Simulation summary

Compound & Case & Method & Remark & Reaction barrier referenced to the separately adsorbed reactants [eV] \\
\hline
reaction Rh(CH2CHCHCH2)(Cp)* + O* → Rh(CH2CHCCH2)(Cp)* + OH* on Rh(211) precovered with 7.9 O per nm² & supercell area of 1.78 nm² & rev-vdW-DF2 & this method missed its lab check on clean surfaces' barriers; the layer rearranges into a higher form than its reference, and a lower one may exist; the barrier may be too high, as the path starts above the reactants' lowest state & 1.58 \\